Computed values

formula	symmetry	method	result
SrAgW2O8	P-1	DFT-r2SCAN	calculated smallest direct gap 0.69 eV; calculated energy gap including spin-orbit interaction 0.42 eV
Gd3CuSiS7	P63	DFT-HSE06	calculated smallest direct gap 2.79 eV
CeHBr2	R3m	DFT-HSE06	calculated smallest direct gap 4.21 eV
Bi2MnGaO6	P1	DFT-HSE06	calculated smallest direct gap 2.73 eV; calculated energy gap including spin-orbit interaction 2.47 eV
C8H20BiCuI5N	P-1	r²SCAN+rVV10	calculated smallest direct gap 2.16 eV; calculated energy gap including spin-orbit interaction 1.31 eV
C18H18O4S2	C2	r²SCAN+rVV10	calculated smallest direct gap 2.82 eV
RbLiReCl6	P-31c	r²SCAN+rVV10	calculated smallest direct gap 2.03 eV; calculated energy gap including spin-orbit interaction 1.77 eV
arsenic(III) acetate	R3c	r²SCAN+rVV10	calculated smallest direct gap 5.21 eV
cesium nitridotrioxoosmate(VIII)	Pnma	DFT-HSE06	calculated smallest direct gap 4.40 eV; calculated energy gap including spin-orbit interaction 4.28 eV; calculated minimum direct band gap with spin-orbit coupling 4.35 eV
ScCmSe3	Cmcm	DFT-HSE06	calculated smallest direct gap 0.93 eV; calculated energy gap including spin-orbit interaction 0.84 eV
CsK2BSe3	Pmmn	DFT-HSE06	calculated smallest direct gap 3.34 eV; calculated energy gap including spin-orbit interaction 2.99 eV
Tl2V5O13	I4mm	DFT-HSE06	calculated smallest direct gap 2.59 eV; calculated energy gap including spin-orbit interaction 2.56 eV